Simulation summary

compound; case; method; remark; ²H quadrupolar coupling constant (C_Q) [MHz]; EFG asymmetry parameter η
low-density amorphous InGaZnO4 (5.24 g/cm³); "H atom (of a hydroxyl; nearest O at 0.973 and 2.17 Å; its O has In at 2.17 Å (which has 6 O), In at 2.17 Å (6 O)) at interstitial H (charge +1; as a hydroxyl; nearest metals In at 2.4 Å, In at 2.6 Å, Ga at 2.9 Å, Ga at 3.0 Å and Zn at 3.2 Å)"; HSE06 on r²SCAN geometries; "such values missed their lab check, which had only other elements; a learned potential made the glass"; 0.281; 0.05